DFT results

According to harmonic transition-state theory on RPBE//rev-vdW-DF2, N2H4* + Cl* → NH2NH* + HCl* over Ru(0001) at an Cl precoverage of 6.9 per nm² (slab area 1.02 × 10⁻¹⁴ cm² per cell) (remark: the barrier may be too high, as the path starts above the reactants' lowest state) has a lg(kf/s⁻¹) at 200 °C, site-normalised, unit coverages of 6.1, a lg(kf/s⁻¹) at 300 °C, site-normalised, unit coverages of 7.7 and a lg(kf/s⁻¹) at 400 °C, site-normalised, unit coverages of 8.9. According to harmonic transition-state theory on r²SCAN+rVV10//rev-vdW-DF2, Si2H6* → SiH3SiH2* + H* on Mo(110) precovered with 4.5 N(CH3)2/nm² (slab area 1.12 × 10⁻¹⁴ cm² per cell) (remark: the same calculation in rev-vdW-DF2 missed its lab check on clean surfaces' barriers; it may split as it lands; the saddle is mainly another motion than the bond's breaking) has a log10 of the rate constant of the forward reaction in s⁻¹ at 200 °C of 2.2, a log10 of the rate constant of the forward reaction in s⁻¹ at 300 °C of 3.7 and a log10 of the rate constant of the forward reaction in s⁻¹ at 400 °C of 4.7.